bare α-Al2O3(0001), etch step CHF3(g) → CF2 (near the surface, with no covalent bond to it) + F (on 1 Al) + H (on 1 O) (CHF3 breaking its C-F bond), 1.37 nm² cell / HSE06-D3(BJ)//r2SCAN+rVV10 (remark: not checked against measurements) / activation barrier (from the adsorbed state) 0.69 eV / transition-state energy (relative to the separated reactants) -0.05 eV / reverse barrier 0.08 eV
amorphous WO3 with 4.1 OH per nm² (a model of tungsten's native oxide), reaction MoO2Cl2 → MoO2Cl* + Cl*, 1.46 nm² cell / r2SCAN+rVV10 (remark: this method missed its lab check on barriers; one patch of a glass that a learned potential made; the saddle may be that of another motion) / activation barrier (from the adsorbed state) 0.32 eV / transition-state energy (relative to the separated reactants) -0.44 eV
amorphous SiO2 surface with a Si-CH3 density of 4.1 nm⁻², reaction Mo(CO)6 → MoC6O6(CH3)* (in which the surface's Si-C bond parts, with what it took from the surface in brackets), lateral cell area: 1.45 nm² / rev-vdW-DF2//r2SCAN+rVV10 (remark: r2SCAN+rVV10 missed its lab check on barriers; may include the release of crowding strain; one patch of a glass that a learned potential made; the slab may have a lower form) / activation barrier (from the adsorbed state) 3.37 eV / transition-state energy (relative to the separated reactants) 2.91 eV
otherwise clean Si(001)-2×1 at ε∥ = +1.5%, reaction SiH2* → SiH* + H* (decomposition of an adsorbed fragment; the group's H moves to a surface Si atom that is two bonds from its site) bridging the two atoms of one dimer (Si and Si), 2.44 nm² slab cell / r2SCAN+rVV10 (remark: this method missed its lab check on barriers; the path was followed in a higher electronic state) / activation barrier 1.24 eV / reverse barrier 1.19 eV
β-Si3N4 (0001) surface with NH2 and NH densities of 6.0 and 6.0 nm⁻², respectively, reaction Hf-N-H* + AlCl3 → Hf-N-AlCl2* + HCl (next cycle's ligand exchange; following N-H* + HfCl4 → N-HfCl3* + HCl and then N-HfCl3* + NH3 → N-HfCl2(NH2)* + HCl and then N-HfCl2(NH2)* + NH3 → N-HfCl(NH2)2* + HCl and then N-HfCl(NH2)2* + NH3 → N-Hf(NH2)3* + HCl; the grafted Hf is bonded to one N and two NH2 of the surface), 1.50 nm² slab cell / HSE06-D3(BJ)//r2SCAN+rVV10 (remark: r2SCAN+rVV10 missed its lab check on barriers; the saddle may be that of another motion) / activation barrier (from the adsorbed state) 1.27 eV / transition-state energy (relative to the separated reactants) -2.08 eV / reverse barrier (from an intermediate) 0.53 eV / overall barrier (largest rise from any state to a later one, desorption included) 1.73 eV
pristine TiN(100), reaction EtSH → SEt* + H* (by S-H scission, on the surface's metal atoms; EtSH = ethanethiol), lateral cell area: 1.16 nm² / rev-vdW-DF2//r2SCAN+rVV10 (remark: r2SCAN+rVV10 missed its lab check on barriers; a structure isn't fully relaxed) / activation barrier (from the adsorbed state) 0.65 eV / transition-state energy (relative to the separated reactants) -0.11 eV
Si0.5Ge0.5(100)-(2×1), with one F on each dimer atom, etch step (*Si)2GeF2 + HF(g) → (*Si)GeF3 + *SiH (HF breaking the Ge-Si back bond; once the site has reacted with 1 F2), at a site where one Ge atom starts bonded to F at 1.72, F at 1.77, Si at 2.39, Si at 2.40 Å, 1.22 nm² cell / HSE06-D3(BJ)//r2SCAN+rVV10 (remark: r2SCAN+rVV10 missed its lab check on barriers; one random arrangement of the alloy) / activation barrier (from the adsorbed state) 2.05 eV / transition-state energy (relative to the separated reactants) 1.63 eV / reverse barrier 1.71 eV
hydroxylated bixbyite In2O3(111) (3.4 bridging OH nm⁻²), reaction O-H* + Hf(NMe2)4 → O-Hf(NMe2)3* + HNMe2 (first ligand exchange), 1.78 nm² slab cell / RPBE//r2SCAN+rVV10 (remark: r2SCAN+rVV10 missed its lab check on barriers; a barrierless path may exist; a lower path may exist) / activation barrier (from the adsorbed state) 0.28 eV / transition-state energy (relative to the separated reactants) 0.74 eV / reverse barrier (from the adsorbed products) 0.24 eV / overall barrier (largest rise from any state to a later one, desorption included) 0.74 eV
clean (001) surface of germanium with 2×1 periodicity, reaction AsH2C(CH3)3(g) → AsHC(CH3)3* + H* (dissociative adsorption) at neighbouring atoms of two dimers in one row (bare Ge and bare Ge), 2.56 nm² slab cell / rev-vdW-DF2//r2SCAN+rVV10 (remark: r2SCAN+rVV10 missed its lab check on barriers) / activation barrier (from the adsorbed state) 0.60 eV / transition-state energy (relative to the separated reactants) -0.42 eV / reverse barrier 0.83 eV
hydroxylated (001) surface of anatase TiO2, bearing 4.7 terminal OH groups per square nanometre, reaction O-Ti(NMe2)3* + H2O → O-Ti(NMe2)2(OH)* + HNMe2 (co-reactant's ligand exchange; following O-H* + Ti(NMe2)4 → O-Ti(NMe2)3* + HNMe2; the grafted Ti is bonded to one O of the surface), 1.28 nm² slab cell / RPBE//r2SCAN+rVV10 (remark: r2SCAN+rVV10 missed its lab check on barriers; a barrierless path may exist; a higher saddle may lie on the way; a lower path may exist) / activation barrier (from the adsorbed state) 1.16 eV / transition-state energy (relative to the separated reactants) 0.88 eV / reverse barrier (from the adsorbed products) 0.82 eV
clean Si(001)-2×1, strained by −3.0% in its plane, with its top layer of Sb, reaction 2 Sb (top layer) → Sb2(g) + a dimer vacancy (desorption of a group V dimer) at the two atoms of one dimer (bare Sb and bare Sb), 2.22 nm² cell / RPBE//r2SCAN+rVV10 (remark: not checked against measurements; for the first to leave a perfect terrace) / activation barrier 2.20 eV / reverse barrier (from the adsorbed products) 0.34 eV / overall barrier (largest rise from any state to a later one, desorption included) 2.20 eV
clean InP(001)-2×4 with mixed dimers, reaction SiH4(g) → SiH3* + H* (dissociative adsorption; SiH3 goes to the P atom and H to the In atom) at the two atoms of one dimer (bare In and bare P), 2.77 nm² cell / RPBE//r2SCAN+rVV10 (remark: r2SCAN+rVV10 missed its lab check on barriers) / activation barrier (from the adsorbed state) 0.86 eV / transition-state energy (relative to the separated reactants) 0.92 eV / reverse barrier 1.18 eV / overall barrier (largest rise from any state to a later one) 0.92 eV